| Compound | Symmetry | Method | Result |
|---|---|---|---|
| Fe2Cr2O3F6 | R-3c | r2SCAN+U | density 4.00 g/cm³ |
| BaSe2 | C2/c | DFT (PBE) | energy of formation -1.4 eV per atom |
| Fe(OH)Br | C2/m, #12 | r2SCAN+U+rVV10 | density 4.31 g/cm³; energy above competing phases -46 meV/atom |
| CuFe7O12 | C2, #5 | r2SCAN+U | density 4.96 g/cm³; energy above competing phases 53 meV/atom |
| RaMnO(BO3) | P-6, #174 | r2SCAN+U+rVV10 | net moment 0.0 μB per atom |
| WReF8 | P4/mmm, #123 | HSE06 hybrid DFT | calculated least direct gap 1.24 eV; density 6.49 g/cm³ |
| HfNbO4 | P-1, #2 | r2SCAN+D4 | energy of formation -3.3 eV per atom |
| Zr2Al | I4/mmm, #139 | r2SCAN meta-GGA | energy of formation -0.3 eV per atom |
| LiBS3 | Aea2, #41 | r2SCAN meta-GGA | calculated band gap 2.3 eV |
| MgFe2As2 | Pmma, #51 | r2SCAN meta-GGA | energy of formation -0.2 eV per atom |
| NaAgHgCl5 | Cc | r2SCAN+rVV10 | calculated least direct gap 0.34 eV |
| Rb2BaHfSi2O8 | P-3m1, #164 | r2SCAN meta-GGA | volume 15 Å³ per atom |